DFT results

Formula; Symmetry; Functional; Result
rhombohedral lead gallium niobium oxide Pb2GaNbO6; R3, No. 146; r2SCAN meta-GGA; "calculated density 8.82 g/cm3; energy above the lowest-energy combination of other phases 42 meV/atom; cohesive energy (E_coh) 5.24 eV per atom"
BiHg2F5; Cm; r2SCAN meta-GGA; "calculated density 8.26 g/cm3; cohesive energy (E_coh) 2.85 eV per atom"